Formula  Symmetry  Case  Functional  Result
Cu2MgSnTe4  No. 121  temperature: 600, carriers: holes, doping: 19  r2SCAN meta-GGA  p-type power factor anisotropy at 600 K (AMSET, best-axis peak over worst-axis value at the same doping) 1.0; peak p-type ZT at 600 K with an assumed lattice thermal conductivity 0.95; hole deformation potential Ξh 1.6 eV; ε∞ (AMSET input) 11.8
Ba3Ir(CN)3  No. 176  temperature: 600, carriers: holes, doping: 19  r2SCAN meta-GGA  p-type power factor anisotropy at 600 K (AMSET, best-axis peak over worst-axis value at the same doping) 11.8; peak p-type ZT at 600 K with an assumed lattice thermal conductivity 0.22; hole deformation potential Ξh 1.7 eV; ε∞ (AMSET input) 5.6; static dielectric constant used in AMSET 13.4; effective polar-mode energy Epo 27 meV
half-Heusler TaRhSn  -  temperature: 600, carriers: holes, doping: 19  r2SCAN meta-GGA  p-type power factor anisotropy at 600 K (AMSET, best-axis peak over worst-axis value at the same doping) 1.0; peak p-type ZT at 600 K with an assumed lattice thermal conductivity 1.89; hole deformation potential Ξh 1.6 eV; ε∞ (AMSET input) 18.3; static dielectric constant used in AMSET 26.7; effective polar-mode energy Epo 31 meV
CaPb3Te4  No. 65  temperature: 600, carriers: holes, doping: 19  r2SCAN meta-GGA  p-type power factor anisotropy at 600 K (AMSET, best-axis peak over worst-axis value at the same doping) 2.1; peak p-type ZT at 600 K with an assumed lattice thermal conductivity 0.36; hole deformation potential Ξh 2.1 eV; ε∞ (AMSET input) 15.4
Sr3Ga2As4  C2/c  temperature: 600, carriers: holes, doping: 19  r2SCAN meta-GGA  p-type power factor anisotropy at 600 K (AMSET, best-axis peak over worst-axis value at the same doping) 2.3; peak p-type ZT at 600 K with an assumed lattice thermal conductivity 0.20; hole deformation potential Ξh 1.5 eV; ε∞ (AMSET input) 9.2
Cu2SiS3  No. 36  temperature: 600, carriers: holes, doping: 19  r2SCAN meta-GGA  p-type power factor anisotropy at 600 K (AMSET, best-axis peak over worst-axis value at the same doping) 2.8; peak p-type ZT at 600 K with an assumed lattice thermal conductivity 0.57; hole deformation potential Ξh 1.8 eV; ε∞ (AMSET input) 7.9
In2AsP  I-42d  temperature: 600, carriers: holes, doping: 19  r2SCAN meta-GGA  p-type power factor anisotropy at 600 K (AMSET, best-axis peak over worst-axis value at the same doping) 1.0; peak p-type ZT at 600 K with an assumed lattice thermal conductivity 0.94; hole deformation potential Ξh 1.7 eV; ε∞ (AMSET input) 11.0
Sr3In2P4  No. 58  temperature: 600, carriers: holes, doping: 19  r2SCAN meta-GGA  p-type power factor anisotropy at 600 K (AMSET, best-axis peak over worst-axis value at the same doping) 4.6; peak p-type ZT at 600 K with an assumed lattice thermal conductivity 0.27; hole deformation potential Ξh 2.4 eV; ε∞ (AMSET input) 8.5
Tl2GeS3  No. 2  temperature: 600, carriers: holes, doping: 19  r2SCAN meta-GGA  p-type power factor anisotropy at 600 K (AMSET, best-axis peak over worst-axis value at the same doping) 6.8; peak p-type ZT at 600 K with an assumed lattice thermal conductivity 0.22; hole deformation potential Ξh 1.5 eV; ε∞ (AMSET input) 6.9
wurtzite-stannite Cu2MgSiSe4  -  temperature: 600, carriers: holes, doping: 19  r2SCAN meta-GGA  p-type power factor anisotropy at 600 K (AMSET, best-axis peak over worst-axis value at the same doping) 5.2; peak p-type ZT at 600 K with an assumed lattice thermal conductivity 0.34; hole deformation potential Ξh 0.9 eV; ε∞ (AMSET input) 7.0; static dielectric constant used in AMSET 9.0; effective polar-mode energy Epo 35 meV
Si3As4  P-43m  temperature: 600, carriers: holes, doping: 19  r2SCAN meta-GGA  p-type power factor anisotropy at 600 K (AMSET, best-axis peak over worst-axis value at the same doping) 1.0; peak p-type ZT at 600 K with an assumed lattice thermal conductivity 2.80; hole deformation potential Ξh 1.3 eV; ε∞ (AMSET input) 13.6
Al2GeS  No. 122  temperature: 600, carriers: holes, doping: 19  r2SCAN meta-GGA  p-type power factor anisotropy at 600 K (AMSET, best-axis peak over worst-axis value at the same doping) 1.4; peak p-type ZT at 600 K with an assumed lattice thermal conductivity 1.08; hole deformation potential Ξh 0.8 eV; ε∞ (AMSET input) 8.9; static dielectric constant used in AMSET 12.2; effective polar-mode energy Epo 47 meV